Calculated properties

We ran MEAM (force field) on Mn2Fe2CoNi3 [P4mm, tetragonal] and found that its lowest optical phonon at the zone centre (negative if imaginary) is 63.92 cm⁻¹.

We ran PBE+U on YFeVO4 [P21/m, monoclinic] and found that its volume is 13.2 Å³/atom.

When ordered In0.5Ga0.5Te [P-6m2, hexagonal] (+0.8% biaxial strain in the (0001) plane) is calculated with PBE+D3(BJ), the strain normal to the (0001) plane is -0.460 %.

When ZrTiSiN [R3m] is calculated with WC, the volume is 13.9 Å³/atom.

We ran DFT-r2SCAN on CaCo2SnO6 [R32, rhombohedral] (at 9 GPa) and found that its calculated band gap is 0.78 eV.

When ordered Mo0.5W0.5S2 [P-6m2, hexagonal] (+2% biaxial strain in the (0001) plane) is calculated with DFT (LDA), the lowest optical phonon at the zone centre (negative if imaginary) is 31.02 cm⁻¹.

When Fe3Sn [P63/mmc, hexagonal] (on the lattice of Fe3Ge) is calculated with DFT-PBEsol, the mean distance to the nearest neighbour is 2.434 Å and the mean distance from the Sn site to its 12 nearest neighbours is 2.566 Å.

When AgBiO2 [C2/c] (on the lattice of NaBiO2) is calculated with DFT-PBE (remark: without LO-TO splitting), the top optical phonon is 440 cm-1.